| Crystal | Symmetry | Case | Method | Result |
|---|---|---|---|---|
| CuNiCo4 | F-43m | on the lattice of TiNiCo4 | PBEsol+DMFT | long-time d-shell moment in the paramagnet (maximum over sites) 1.029 Bohr magnetons; largest instantaneous d-shell magnetic moment 1.647 Bohr magnetons; effective mass enhancement 2.962 |
| MgHg5Se4Te2 | P3m1 | - | SCAN0 | theoretical smallest direct gap 0.577 eV |
| HfNiCuSi2 | I-4m2 | - | DFT (PBEsol) | bulk elastic modulus 178 GPa |
| AgRbK2OI2 | I4mm | - | HSE06 hybrid DFT | atomic volume 35.9 Å³/atom |